Simulation summary

crystal, symmetry, system, method, remark, log₁₀ c_v for 50% He trapping at 100 °C (c_v in vacancies per host atom), log₁₀ c_v for 50% He trapping at 400 °C (c_v in vacancies per host atom), log₁₀ c_v for 50% He trapping at 800 °C (c_v in vacancies per host atom)
TiC (titanium(IV) carbide), No. 225, helium trapped by the carbon vacancy, r²SCAN+rVV10 on rescaled r²SCAN geometries, not checked against measurements, -41.2, -22.5, -13.8
ZrSi₂ (zirconium disilicide), No. 63, "helium trapped by the silicon vacancy, energetically preferred site on the Si sublattice", r²SCAN+rVV10 on rescaled r²SCAN geometries, not checked against measurements, -26.1, -15.0, -9.9
NiAl (nickel monoaluminide), No. 221, helium trapped by the aluminum vacancy, RPBE on rescaled r²SCAN geometries, "not checked against measurements; the lone vacancy reconstructs, with one Ni atom moved from its own site to a site of Al", -38.1, -20.8, -12.7